Calculated properties

Q: What does HSE give for a (110)-oriented surface of tetragonal Co₃Pt₄Cu in P4/mmm (3.8 Å thick film) (remark: doubtful: the cells may be in different spin or electronic states, so their differences needn't come from the stated change)?
A: The DOS near E_F (about ±0.2 eV) is 0.327 states/eV per atom, the spin polarisation near the Fermi level is -41.49 % and the highest spin magnetic moment among all atomic sites is 2.619 μB.

Task: estimate the r²SCAN result for a (112̄0)-oriented surface of rhombohedral La₂Sc₃ in R3̄m (6.8 Å thick film).
Answer: DOS near E_F (about ±0.2 eV) 1.461 states/eV per atom